Computed values

1. BaSr₂Sn₃O₉ [P4/mmm, tetragonal], ε_[110] = +2.4%, uniaxial: PBEsol strain-induced change in total energy 5.266 meV/atom, applied uniaxial stress (σ > 0 for tension) 5.323 GPa
2. GeSi₂O₆ [C222, orthorhombic], ε_[001] = -1.5%, uniaxial: rigid-ion Morse (force field) strain-induced change in total energy 0.897 meV/atom, applied uniaxial stress (σ > 0 for tension) -1.253 GPa
3. Na₂HgO₂ [I4/mmm, tetragonal], under +3.6% shear between [100] and [001]: PET-OMat-S (machine-learned potential) strain-induced change in total energy 0.944 meV/atom, shear stress 0.560 GPa
4. Cs5RbBr6 [P2/m], -2.4% uniaxial strain along [100], other dimensions held: PBE strain-induced change in total energy 2.003 meV/atom, applied uniaxial stress (σ > 0 for tension) -0.609 GPa